Calculated properties

Compound, Space group, Method, Result
La2OSe2, "P21/c, no. 14", r²SCAN, "La rms displacement from equilibrium along a, ⟨u_a²⟩^(1/2), at 298 K 0.084 Å; u_rms(La) along b at 298 K 0.086 Å; root-mean-square displacement of lanthanum along the c axis at 298 K 0.084 Å; O rms displacement from equilibrium along a, ⟨u_a²⟩^(1/2), at 298 K 0.093 Å; u_rms(O) along b at 298 K 0.095 Å; root-mean-square displacement of oxygen along the c axis at 298 K 0.094 Å"
Ba3Sc2O6, "I4/mmm, no. 139", r²SCAN, root-mean-square displacement of barium along the c axis at 298 K 0.080 Å; r.m.s. amplitude of thermal vibration of Ba transverse to the c-axis at T = 298 K 0.084 Å; root-mean-square displacement of scandium along the c axis at 298 K 0.072 Å; r.m.s. amplitude of thermal vibration of Sc transverse to the c-axis at T = 298 K 0.068 Å; root-mean-square displacement of oxygen along the c axis at 298 K 0.106 Å; r.m.s. amplitude of thermal vibration of O transverse to the c-axis at T = 298 K 0.097 Å
Li2Ca2Si2O7, "P6122, no. 178", r²SCAN, root-mean-square displacement of lithium along the c axis at 298 K 0.119 Å; r.m.s. amplitude of thermal vibration of Li transverse to the c-axis at T = 298 K 0.098 Å; root-mean-square displacement of calcium along the c axis at 298 K 0.087 Å; r.m.s. amplitude of thermal vibration of Ca transverse to the c-axis at T = 298 K 0.103 Å; root-mean-square displacement of silicon along the c axis at 298 K 0.064 Å; r.m.s. amplitude of thermal vibration of Si transverse to the c-axis at T = 298 K 0.068 Å
tetragonal yttrium pyrogermanate, -, r²SCAN, root-mean-square displacement of yttrium along the c axis at 298 K 0.067 Å; r.m.s. amplitude of thermal vibration of Y transverse to the c-axis at T = 298 K 0.067 Å; root-mean-square displacement of germanium along the c axis at 298 K 0.069 Å; r.m.s. amplitude of thermal vibration of Ge transverse to the c-axis at T = 298 K 0.062 Å; root-mean-square displacement of oxygen along the c axis at 298 K 0.090 Å; r.m.s. amplitude of thermal vibration of O transverse to the c-axis at T = 298 K 0.091 Å
FeCrIrO6, "P-31c, no. 163", r2SCAN+U, root-mean-square displacement of oxygen along the c axis at 298 K 0.076 Å; r.m.s. amplitude of thermal vibration of O transverse to the c-axis at T = 298 K 0.069 Å
ErNiSi3, "Cmmm, no. 65", r²SCAN, "Si rms displacement from equilibrium along a, ⟨u_a²⟩^(1/2), at 298 K 0.081 Å; u_rms(Si) along b at 298 K 0.062 Å; root-mean-square displacement of silicon along the c axis at 298 K 0.087 Å"
ZrTi3N4, "Cmmm, no. 65", r²SCAN, "Zr rms displacement from equilibrium along a, ⟨u_a²⟩^(1/2), at 298 K 0.050 Å; u_rms(Zr) along b at 298 K 0.055 Å; root-mean-square displacement of zirconium along the c axis at 298 K 0.048 Å; Ti rms displacement from equilibrium along a, ⟨u_a²⟩^(1/2), at 298 K 0.063 Å; u_rms(Ti) along b at 298 K 0.064 Å; root-mean-square displacement of titanium along the c axis at 298 K 0.063 Å"
BiAl2S4, "P4/nnc, no. 126", r²SCAN, root-mean-square displacement of bismuth along the c axis at 298 K 0.103 Å; r.m.s. amplitude of thermal vibration of Bi transverse to the c-axis at T = 298 K 0.114 Å; root-mean-square displacement of aluminum along the c axis at 298 K 0.084 Å; r.m.s. amplitude of thermal vibration of Al transverse to the c-axis at T = 298 K 0.116 Å; root-mean-square displacement of sulfur along the c axis at 298 K 0.099 Å; r.m.s. amplitude of thermal vibration of S transverse to the c-axis at T = 298 K 0.113 Å
ZnCoTeO6, P-31c, r2SCAN+U, root-mean-square displacement of oxygen along the c axis at 298 K 0.077 Å; r.m.s. amplitude of thermal vibration of O transverse to the c-axis at T = 298 K 0.072 Å
K3VO3S, "P21/m, no. 11", r²SCAN, "K rms displacement from equilibrium along a, ⟨u_a²⟩^(1/2), at 298 K 0.160 Å; u_rms(K) along b at 298 K 0.142 Å; root-mean-square displacement of potassium along the c axis at 298 K 0.144 Å; V rms displacement from equilibrium along a, ⟨u_a²⟩^(1/2), at 298 K 0.117 Å; u_rms(V) along b at 298 K 0.100 Å; root-mean-square displacement of vanadium along the c axis at 298 K 0.109 Å"
MgRuIrO6, "P-31c, no. 163", r²SCAN, root-mean-square displacement of oxygen along the c axis at 298 K 0.070 Å; r.m.s. amplitude of thermal vibration of O transverse to the c-axis at T = 298 K 0.066 Å
HfTiO4, P-1, r²SCAN, "Hf rms displacement from equilibrium along a, ⟨u_a²⟩^(1/2), at 298 K 0.059 Å; u_rms(Hf) along b at 298 K 0.058 Å; root-mean-square displacement of hafnium along the c axis at 298 K 0.061 Å; Ti rms displacement from equilibrium along a, ⟨u_a²⟩^(1/2), at 298 K 0.061 Å; u_rms(Ti) along b at 298 K 0.062 Å; root-mean-square displacement of titanium along the c axis at 298 K 0.064 Å"
ZnMnSnO4, "P4122, no. 91", r2SCAN+U, root-mean-square displacement of oxygen along the c axis at 298 K 0.079 Å; r.m.s. amplitude of thermal vibration of O transverse to the c-axis at T = 298 K 0.080 Å
GaVO3, Cmcm, r2SCAN+U, "O rms displacement from equilibrium along a, ⟨u_a²⟩^(1/2), at 298 K 0.069 Å; u_rms(O) along b at 298 K 0.065 Å; root-mean-square displacement of oxygen along the c axis at 298 K 0.073 Å"
Zn2PdO4, "Imma, no. 74", r²SCAN, "O rms displacement from equilibrium along a, ⟨u_a²⟩^(1/2), at 298 K 0.078 Å; u_rms(O) along b at 298 K 0.071 Å; root-mean-square displacement of oxygen along the c axis at 298 K 0.075 Å"
Rb5TlCl6, C2/m, r2SCAN+rVV10, "Cl rms displacement from equilibrium along a, ⟨u_a²⟩^(1/2), at 298 K 0.175 Å; u_rms(Cl) along b at 298 K 0.175 Å; root-mean-square displacement of chlorine along the c axis at 298 K 0.175 Å"
SrMg14VO16, "Pmmm, no. 47", r2SCAN+U, "V rms displacement from equilibrium along a, ⟨u_a²⟩^(1/2), at 298 K 0.057 Å; u_rms(V) along b at 298 K 0.059 Å; root-mean-square displacement of vanadium along the c axis at 298 K 0.051 Å; O rms displacement from equilibrium along a, ⟨u_a²⟩^(1/2), at 298 K 0.071 Å; u_rms(O) along b at 298 K 0.079 Å; root-mean-square displacement of oxygen along the c axis at 298 K 0.079 Å"
calcium pyrovanadate, "P-1, no. 2", r²SCAN, "Ca rms displacement from equilibrium along a, ⟨u_a²⟩^(1/2), at 298 K 0.094 Å; u_rms(Ca) along b at 298 K 0.104 Å; root-mean-square displacement of calcium along the c axis at 298 K 0.096 Å; V rms displacement from equilibrium along a, ⟨u_a²⟩^(1/2), at 298 K 0.074 Å; u_rms(V) along b at 298 K 0.079 Å; root-mean-square displacement of vanadium along the c axis at 298 K 0.074 Å"
BaGd2Te4, Pnma, r2SCAN+rVV10, "Ba rms displacement from equilibrium along a, ⟨u_a²⟩^(1/2), at 298 K 0.119 Å; u_rms(Ba) along b at 298 K 0.102 Å; root-mean-square displacement of barium along the c axis at 298 K 0.115 Å; Gd rms displacement from equilibrium along a, ⟨u_a²⟩^(1/2), at 298 K 0.110 Å; u_rms(Gd) along b at 298 K 0.098 Å; root-mean-square displacement of gadolinium along the c axis at 298 K 0.103 Å"
Zr2Ni2AlSb, "I-42d, no. 122", r²SCAN, root-mean-square displacement of zirconium along the c axis at 298 K 0.063 Å; r.m.s. amplitude of thermal vibration of Zr transverse to the c-axis at T = 298 K 0.064 Å; root-mean-square displacement of nickel along the c axis at 298 K 0.068 Å; r.m.s. amplitude of thermal vibration of Ni transverse to the c-axis at T = 298 K 0.067 Å; root-mean-square displacement of aluminum along the c axis at 298 K 0.071 Å; r.m.s. amplitude of thermal vibration of Al transverse to the c-axis at T = 298 K 0.074 Å
orthorhombic perovskite sodium magnesium hydride, -, r²SCAN, "Na rms displacement from equilibrium along a, ⟨u_a²⟩^(1/2), at 298 K 0.144 Å; u_rms(Na) along b at 298 K 0.143 Å; root-mean-square displacement of sodium along the c axis at 298 K 0.136 Å; Mg rms displacement from equilibrium along a, ⟨u_a²⟩^(1/2), at 298 K 0.097 Å; u_rms(Mg) along b at 298 K 0.096 Å; root-mean-square displacement of magnesium along the c axis at 298 K 0.097 Å"
In2SnTeO8, "Cmmm, no. 65", r²SCAN, "Te rms displacement from equilibrium along a, ⟨u_a²⟩^(1/2), at 298 K 0.053 Å; u_rms(Te) along b at 298 K 0.057 Å; root-mean-square displacement of tellurium along the c axis at 298 K 0.047 Å; O rms displacement from equilibrium along a, ⟨u_a²⟩^(1/2), at 298 K 0.081 Å; u_rms(O) along b at 298 K 0.094 Å; root-mean-square displacement of oxygen along the c axis at 298 K 0.066 Å"
La3MgAlSe7, P63, r2SCAN+rVV10, root-mean-square displacement of lanthanum along the c axis at 298 K 0.107 Å; r.m.s. amplitude of thermal vibration of La transverse to the c-axis at T = 298 K 0.095 Å; root-mean-square displacement of magnesium along the c axis at 298 K 0.098 Å; r.m.s. amplitude of thermal vibration of Mg transverse to the c-axis at T = 298 K 0.102 Å; root-mean-square displacement of aluminum along the c axis at 298 K 0.087 Å; r.m.s. amplitude of thermal vibration of Al transverse to the c-axis at T = 298 K 0.103 Å
ThTc2, "P63/mmc, no. 194", r²SCAN, root-mean-square displacement of thorium along the c axis at 298 K 0.091 Å; r.m.s. amplitude of thermal vibration of Th transverse to the c-axis at T = 298 K 0.097 Å; root-mean-square displacement of technetium along the c axis at 298 K 0.080 Å; r.m.s. amplitude of thermal vibration of Tc transverse to the c-axis at T = 298 K 0.102 Å